Simulation summary

[r2SCAN] copper (Cu) (Fm3̄m, cubic), free-standing (110) nanofilm (thickness 1.14 nm), 9 atomic planes, ordered array of 5.5 N adatoms per nm² on the upper surface (remark: this method missed its lab check on elements' work functions; the adsorbed layer is unstable against desorbing as molecules): mean work function φ (upper and lower surfaces) = 4.63 eV
[RPBE on rescaled r²SCAN geometries] RhSi (Pnma), free-standing 0.77 nm thick (010) film, 5 atomic layers (remark: this method missed its lab check on elements' work functions): WF = 4.67 eV
[rev-vdW-DF2] O* adlayer on Al/Cu-terminated θ-CuAl₂(101), 1.41 nm² surface supercell (remark: the surface itself rearranges; lies above a mixture of thinner and denser layers in rev-vdW-DF2): eΦ at an adsorbate coverage of 6.4 per nm² = 4.66 eV, average net Bader charge on each adsorbate at 6.4 nm^-2 = -1.68 e, eΦ at an adsorbate coverage of 8.5 per nm² = 4.57 eV, average net Bader charge on each adsorbate at 8.5 nm^-2 = -1.68 e, eΦ at an adsorbate coverage of 10.7 per nm² = 4.71 eV, average net Bader charge on each adsorbate at 10.7 nm^-2 = -1.65 e
[r2SCAN] Os-Al compound Os₂Al₃ (I4/mmm, tetragonal), free-standing (001) nanofilm (thickness 2.83 nm), 20-atomic-layer slab, Al-terminated on both sides, unrelaxed spacing of 1.26 Å to the subsurface Os layer (remark: this method missed its lab check on elements' work functions): WF = 3.23 eV
[r2SCAN] Pt-Al compound Pt₂Al₃ (P3̄m1, trigonal), free-standing (011̄2) nanofilm (thickness 1.48 nm), number of atomic layers N = 21 (remark: this method missed its lab check on elements' work functions): WF = 4.75 eV
[RPBE//r²SCAN+rVV10] N/Ru(101̄0) with 17.4 N atoms nm⁻² adsorbed on the originally clean surface, surface unit cell of 0.92 nm² (remark: a rebuilt layer, which a real surface needn't reach; r2SCAN+rVV10 missed its lab check on level shifts; r2SCAN+rVV10's magnetism here may be an artefact): work function (WF) = 5.12 eV, ΔΦ relative to the unmodified surface = 0.55 eV
[r²SCAN+rVV10] S/Au(100) with 0.7 S atoms nm⁻² adsorbed on the originally clean surface, surface unit cell of 1.34 nm² (remark: this method missed its lab check on level shifts): work function (WF) = 5.20 eV, ΔΦ relative to the unmodified surface = 0.08 eV
[rev-vdW-DF2//r²SCAN+rVV10] O/Ir(100) with 10.2 O atoms nm⁻² adsorbed on the originally clean surface, surface unit cell of 1.18 nm² (remark: a rebuilt layer, which a real surface needn't reach; r2SCAN+rVV10 missed its lab check on level shifts): work function (WF) = 6.57 eV, ΔΦ relative to the unmodified surface = 0.77 eV
[PBEsol on rescaled r²SCAN geometries] Al-Ir compound Al₃Ir (P6₃/mmc, hexagonal), freestanding [21̄1̄0]-oriented nanowire, 0.95 nm in diameter,, 20-atom Al₁₅Ir₅ repeat unit (remark: this method missed its lab check on elements' work functions): WF = 4.40 eV
[r²SCAN+rVV10] O/Ag(111) with 27.8 O atoms nm⁻² adsorbed on the originally clean surface, surface unit cell of 0.86 nm² (remark: a rebuilt layer, which a real surface needn't reach; the slab may be too thin; this method missed its lab check on level shifts): work function (WF) = 5.68 eV, ΔΦ relative to the unmodified surface = 1.17 eV
[PBEsol on rescaled r²SCAN geometries] tantalum carbide (TaC) (Fm3̄m, cubic), free-standing (100) nanofilm (thickness 0.45 nm), number of atomic layers N = 2 (remark: this method missed its lab check on elements' work functions): WF = 3.34 eV
[r2SCAN] trimolybdenum silicide (Mo₃Si) (Pm3̄n, cubic), free-standing (100) nanofilm (thickness 0.92 nm), slab of 7 atomic layers ending in molybdenum/silicon planes on both sides (remark: this method missed its lab check on elements' work functions): WF = 4.62 eV
[rev-vdW-DF2//r²SCAN+rVV10] Cl/Rh(100) with 20.9 Cl atoms nm⁻² adsorbed on the originally clean surface, surface unit cell of 1.15 nm² (remark: a rebuilt layer, which a real surface needn't reach; r2SCAN+rVV10 missed its lab check on level shifts; r2SCAN+rVV10's magnetism here may be an artefact): work function (WF) = 7.03 eV, ΔΦ relative to the unmodified surface = 1.65 eV
[rev-vdW-DF2//r²SCAN+rVV10] initially bare NiSi(010), in the setting Pnma, whose b is the shortest axis, after adsorbing 3.5 S per nm², 1.13 nm² cell (remark: a rebuilt layer, which a real surface needn't reach; the starting surface has a lower form): work function (WF) = 5.03 eV, ΔΦ relative to the unmodified surface = 0.16 eV
[PBEsol] cobalt (Co) (P6₃/mmc, hexagonal), free-standing (101̄0) nanofilm (thickness 1.7 nm), 16 atomic layers thick, outermost Co layer on each side 0.71 Å from the subsurface layer before relaxation (remark: this method missed its lab check on elements' work functions): WF = 4.84 eV
[PBEsol on rescaled r²SCAN geometries] HfN (Fm-3m), free-standing 1.35 nm thick (100) film, 6 atomic layers (remark: this method missed its lab check on elements' work functions): WF = 2.32 eV
[rev-vdW-DF2//r²SCAN+rVV10] Br/W(110) with 4.7 Br atoms nm⁻² adsorbed on the originally clean surface, surface unit cell of 0.85 nm² (remark: r2SCAN+rVV10 missed its lab check on level shifts): work function (WF) = 4.38 eV, ΔΦ relative to the unmodified surface = -0.62 eV